First-principles data

Crystal & Symmetry & Functional & Remark & Direct absorption onset at α = 1 μm⁻¹ [eV] & Theoretical onset–gap separation (E$_{onset}$ − E$_{gap}$) [eV] & Direct absorption onset at α = 10 μm⁻¹ [eV] & Direct absorption coefficient at 589 nm [per μm] & Ideal solar cell efficiency for a 0.5 μm thick absorber with direct absorption only [%] \\
\hline
Sr$_{2}$CrBr$_{6}$ & P2$_{1}$/c & r2SCAN+U+rVV10 shifted to the HSE06 gap & - & 3.01 & 0.07 & 4.98 & 0.00 & 1.6 \\
Li$_{2}$PbCdF$_{8}$ & Cmmm & r2SCAN shifted to the HSE06 gap & - & 4.62 & 0.66 & 5.42 & 0.00 & 0.0 \\
Ca12Al14O33 & I-4 & r2SCAN shifted to the HSE06 gap & - & 5.54 & 2.37 & 6.15 & 0.00 & 1.0 \\
Pr$_{3}$WO$_{6}$(BO$_{3}$) & P6$_{3}$ & r2SCAN shifted to the HSE06 gap & 4f levels left out & 5.06 & 0.17 & 5.39 & 0.00 & 0.0 \\